| Formula | Space group | System | Theory | Surface energy σ [J m-2] |
|---|---|---|---|---|
| (102)-oriented ordered Mg$_{0.5}$Hg$_{0.5}$Se surface | I$\bar{4}$2d, #122 | - | r2SCAN+rVV10 | 0.46 |
| SiS | Cmc21 | (010) surface | r2SCAN+rVV10 | 0.13 |
| YGaO3 | R-3 | (0001) surface | r2SCAN | 1.13 |
| (112)-oriented Sr$_{3}$SiO$_{5}$ surface | I4/mcm, #140 | - | r2SCAN | 1.05 |
| (120)-oriented TiV$_{2}$Mo$_{3}$B$_{4}$ surface | Amm2, #38 | - | r2SCAN | 3.60 |
| Mo4Ru | R-3m | (10-10) surface | r2SCAN | 2.89 |
| (100)-oriented antiperovskite Mg$_{3}$SbN surface | - | - | r2SCAN | 1.03 |
| (010)-oriented Sc$_{5}$SbSe$_{5}$ surface | C2/m, #12 | - | r2SCAN | 0.41 |
| V5Ru2Os | I4/mmm | (116) surface | r2SCAN+rVV10 | 3.46 |
| (0001)-oriented GeSiTe$_{3}$ surface | P$\bar{3}$1m, #162 | - | r2SCAN | 0.05 |
| (211)-oriented Sc$_{4}$ZnAl$_{3}$ surface | Im$\bar{3}$m, #229 | - | r2SCAN | 1.55 |
| (101)-oriented Nb$_{4}$MoMn surface | P4/mmm, #123 | NM calculation | r2SCAN | 2.81 |